Fr2YbBr4 in I4/mmm, tetragonal | r2SCAN+rVV10 shifted to the HSE06 gap | refractive index in the long-wavelength limit 1.70 | optical dielectric constant 2.88 | index of refraction at 589 nm 1.74 | static electronic birefringence 0.011 | refractive-index anisotropy at 589 nm 0.016 | direct absorption edge (α = 1 μm⁻¹) 3.34 eV
Li2Mn5O10 in P-1, triclinic | r2SCAN+U shifted to the HSE06 gap | refractive index in the long-wavelength limit 2.52 | optical dielectric constant 6.35 | index of refraction at 589 nm 3.90 | static electronic birefringence 0.428 | refractive-index anisotropy at 589 nm 2.935 | direct absorption edge (α = 1 μm⁻¹) 2.06 eV
KLiUTe3 in Cmcm, orthorhombic | r2SCAN+rVV10 shifted to the HSE06 gap | refractive index in the long-wavelength limit 2.55 | optical dielectric constant 6.49 | index of refraction at 589 nm 3.26 | static electronic birefringence 0.262 | refractive-index anisotropy at 589 nm 1.237 | direct absorption edge (α = 1 μm⁻¹) 1.98 eV
LiBa3NbO6 in R-3c, rhombohedral | r2SCAN shifted to the HSE06 gap | refractive index in the long-wavelength limit 1.99 | optical dielectric constant 3.98 | index of refraction at 589 nm 2.04 | static electronic birefringence 0.001 | refractive-index anisotropy at 589 nm 0.002 | Abbe no. 30
K6AlP3 in P21/m | r2SCAN+rVV10 shifted to the HSE06 gap | refractive index in the long-wavelength limit 2.36 | optical dielectric constant 5.57 | index of refraction at 589 nm 2.82 | static electronic birefringence 0.262 | refractive-index anisotropy at 589 nm 0.609 | direct absorption edge (α = 1 μm⁻¹) 1.82 eV
K2Zr(IO3)6 in R-3, rhombohedral | r2SCAN shifted to the HSE06 gap | refractive index in the long-wavelength limit 1.97 | optical dielectric constant 3.88 | index of refraction at 589 nm 2.02 | static electronic birefringence 0.077 | refractive-index anisotropy at 589 nm 0.081 | Abbe no. 26
CdGeTeO6 in P-31c | r2SCAN shifted to the HSE06 gap | refractive index in the long-wavelength limit 1.90 | optical dielectric constant 3.61 | index of refraction at 589 nm 1.93 | static electronic birefringence 0.058 | refractive-index anisotropy at 589 nm 0.059 | Abbe no. 39
KCd4AsP2 in R-3m, rhombohedral | r2SCAN+rVV10 shifted to the HSE06 gap | refractive index in the long-wavelength limit 3.40 | optical dielectric constant 11.6 | index of refraction at 589 nm 4.50 | static electronic birefringence 0.424 | refractive-index anisotropy at 589 nm 0.486 | direct absorption edge (α = 1 μm⁻¹) 0.60 eV
Cs2MnCl4F2 in I4/mmm | r2SCAN+U+rVV10 shifted to the HSE06 gap | refractive index in the long-wavelength limit 1.84 | optical dielectric constant 3.37 | index of refraction at 589 nm 1.98 | static electronic birefringence 0.231 | refractive-index anisotropy at 589 nm 0.401 | direct absorption edge (α = 1 μm⁻¹) 2.32 eV
NH4HCO2 in Pc | r2SCAN+rVV10 shifted to the HSE06 gap | refractive index in the long-wavelength limit 1.51 | optical dielectric constant 2.29 | index of refraction at 589 nm 1.53 | static electronic birefringence 0.163 | refractive-index anisotropy at 589 nm 0.172 | Abbe no. 63
CsTcHCl6 in Cm, monoclinic | r2SCAN+rVV10 shifted to the HSE06 gap | refractive index in the long-wavelength limit 1.85 | optical dielectric constant 3.43 | index of refraction at 589 nm 1.92 | static electronic birefringence 0.143 | refractive-index anisotropy at 589 nm 0.168 | Abbe no. 15
ordered BeTe0.5Se0.5 in I-42d, tetragonal | r2SCAN shifted to the HSE06 gap | refractive index in the long-wavelength limit 2.51 | optical dielectric constant 6.28 | index of refraction at 589 nm 2.62 | static electronic birefringence 0.003 | refractive-index anisotropy at 589 nm 0.003 | Abbe no. 18